With r2SCAN+rVV10 with HSE06 band edges, we obtain for a Ni(001) coating on TiO2-terminated BaTiO3(001) an n-type barrier height of 0.11 eV. Calculations on VNi2 deposited on AlGaN2(0001) with r2SCAN with HSE06 band edges (remark: this method failed its lab check) yield an n-type barrier height of 1.71 eV and a p-type barrier height of 2.47 eV. With r2SCAN+rVV10 with HSE06 band edges, we obtain for L12-ordered CuAu3(110) on a h-YInO3(11-20) substrate (remark: this method failed a lab check: a barrier's change between two metals on one substrate) an n-type barrier height of 0.56 eV and a p-type barrier height of 3.01 eV. Calculations on NiGa deposited on AlN(10-10) with r2SCAN with HSE06 band edges (remark: this method failed its lab check) yield an n-type barrier height of 2.96 eV and a p-type barrier height of 2.65 eV.